Simulation summary

Within PBEsol, MnP-type IrSi in Pnma is found to have a density of states within about 0.2 eV of the Fermi energy of 0.398 states/eV per atom.

Within LDA, a free-standing 2D crystal of SnGeBi4Te8 in C2/m, No. 12 (1L nanosheet) is found to have an electron affinity of 4.53 eV.

Within PBE, the (110) surface of Fe2RhCo in P4/mmm (8.2 Å film) (remark: doubtful: it includes the strain energy of another functional's geometry) is found to have a surface energy of 2.07 J/m^2.

MgAlB4 in Immm, No. 71 was studied in r²SCAN+D3(BJ) (remark: doubtful: it includes the strain energy of another functional's geometry), where its ΔEf equals -0.18 eV/atom.

A free-standing 2D crystal of BiSbSe3 in R3m, No. 160 (1L nanosheet) was studied in HSE06 (remark: doubtful), where its electron affinity equals 4.87 eV.

A sheet of Al2SbAs in P4mm (1 layer) was studied in PBE+D3(BJ), where its mean distance to the closest neighbouring atom equals 2.604 Å, its out-of-plane distance between the outermost atoms equals 3.384 Å and its lattice parameter along the a axis equals 4.066 Å.

Within PBE+D3, the (110) surface of SnGeO4 in I41md, No. 109 (4.7 Å thick film) is found to have an electron affinity of 6.38 eV.

Within r2SCAN, NaLiGa8 in C2/m, No. 12 is found to have a density of states within about 0.4 eV of the Fermi energy of 0.194 states/eV per atom.